First-principles data

| Formula | Case | Theory | Remark | Smallest pseudocubic lattice constant [Å] | Intermediate pseudo-cubic cell parameter [Å] | Longest edge of the pseudocubic cell [Å] |
|---|---|---|---|---|---|---|
| La-doped monoclinic Hf0.5Zr0.5O2 (P21/c) with La on 6.25% of cation sites and charge-compensating vacancies on 1.56% of O sites | polar-phase (001) in-plane lattice, ε∥ = -3%, this phase in its lowest-energy epitaxial orientation, single quasirandom Hf15Zr15La2O63 supercell | r2SCAN | not checked against measurements | 4.925 | 5.139 | 5.434 |
| tetragonal (P42/nmc) ZrO2 with In on 12.5% of the cation sites and Nb on 12.5% of the cation sites | stress-free, one quasi-random Zr24In4Nb4O64 cell | r2SCAN | not checked against measurements | 5.090 | 5.093 | 5.280 |